## geminal-silanol-terminated α-quartz SiO$_{2}$(0001) (9.7 OH nm⁻²), etch step (*O)SiF3 + FNO(g) → *ONO + SiF4(g) (FNO breaking the last Si-O back bond; once the site has reacted with 1 HF), lateral cell size: 1.44 nm²
rev-vdW-DF2//r²SCAN+rVV10 results
remark: not checked against measurements; a better way to the gas may need less
energy required to desorb the volatile reaction product: 0.38 eV